Task: estimate the DFT (r2SCAN) result for WMoC (Pmn21).
Answer: net magnetic moment 0.0 μB/atom

Q: What does DFT (r2SCAN) give for rhombohedral ScKSe₂ (R-3m, no. 166)?
A: The formation energy is -1.9 eV/atom.

Task: estimate the r²SCAN+D4 result for triclinic Al₂Hg₅I₂Cl₆ (P-1, no. 2).
Answer: formation energy -1.0 eV/atom

Q: What does DFT (PBEsol) give for monoclinic RuPSe (P2₁/c, no. 14)?
A: The volume is 16 Å³/atom.

Q: What does DFT (r2SCAN) give for triclinic AuBiNa₂O₄ (P-1, no. 2)?
A: The formation energy is -1.2 eV/atom.

Task: estimate the r²SCAN+rVV10 result for tetragonal AgFrAt₂ (P4/nmm, no. 129).
Answer: theoretical least direct gap 1.88 eV

Q: What does DFT (r2SCAN) give for trigonal MgScB (P-3m1, no. 164)?
A: The theoretical band gap is 0.0 eV.

Q: What does DFT (r2SCAN) give for monoclinic Co₂RbO₄ (P2₁/m, no. 11)?
A: The formation energy is -1.4 eV/atom.

Q: What does DFT (r2SCAN) give for CeIr4Be4 (P42/nmc)?
A: The net magnetic moment is 0.0 μB/atom.

Task: estimate the r²SCAN+U result for hexagonal FeRbO₃ (P6₃/mmc, no. 194).
Answer: largest atomic moment 2.65 μB, magnetisation 0.00 T and lead of parallel spins over the best other order -153 meV per magnetic atom

Q: What does r²SCAN (on a learned potential's structures, which DFT didn't relax again where its forces were small, with any size correction from that potential's own relaxations) give for NaLiTa2O6 (Immm) (ion: Li, by: vacancy, directions: 1)?
A: The migration barrier for Li by vacancies is 0.65 eV.

Task: estimate the r²SCAN+rVV10 result for hexagonal LaI (P-6m2, no. 187).
Answer: density 6.57 g/cm³, cohesive energy 4.09 eV/atom and states at Fermi level 0.34 per eV per atom

Q: What does DFT (PBE) give for tetragonal Al₂Zn₂La (I4/mmm, no. 139)?
A: The shear modulus is 48.6 GPa and the Young's modulus is 120 GPa.

Task: estimate the DFT (r2SCAN) result for Rb2CrH5 (P4/mmm).
Answer: theoretical band gap 2.7 eV

Q: What does DFT (r2SCAN) give for hexagonal Al₃Si₃O₃N₅ (P-6, no. 174)?
A: The formation energy is -1.9 eV/atom.

Task: estimate the r²SCAN+U result for rhombohedral VGaO₃ (R3c, no. 161).
Answer: theoretical least direct gap 1.25 eV

Q: What does r²SCAN+rVV10 give for tetragonal TlKTe₂ (I-4, no. 82)?
A: The volume is 34 Å³/atom.

Q: What does r²SCAN+U fit to orders, Monte Carlo give for cobaltkieserite (CoSO₄·H₂O) (transition: Néel)?
A: The Néel temperature by the fit to orders is 17 K.

Task: estimate the r²SCAN+rVV10 result for monoclinic Zn₃K₂Si₂Se₈ (C2, no. 5).
Answer: formation energy -0.9 eV/atom

Task: estimate the DFT (r2SCAN) result for tetragonal ZnAuMn (I4mm, no. 107).
Answer: net magnetic moment 1.5 μB/atom

Q: What does DFT (r2SCAN) give for Y3Ni2PtAl3 (P-62m)?
A: The density is 6.50 g/cm³, the energy above competing phases is 47 meV/atom, the cohesive energy is 5.00 eV/atom and the states at Fermi level is 0.81 per eV per atom.

Q: What does DFT (r2SCAN) give for tetragonal BeAgF₅ (P4/n, no. 85)?
A: The largest atomic moment is 0.83 μB, the magnetisation is 0.00 T and the lead of parallel spins over the best other order is -84 meV per magnetic atom.

Task: estimate the r²SCAN+rVV10 result for rhombohedral ordered Bi₂Te₁.₅Se₁.₅ (R-3m, no. 166).
Answer: formation energy -0.4 eV/atom

Q: What does r²SCAN+rVV10 give for rhombohedral Ac₂GeI₂ (R-3m, no. 166)?
A: The net magnetic moment is 0.0 μB/atom.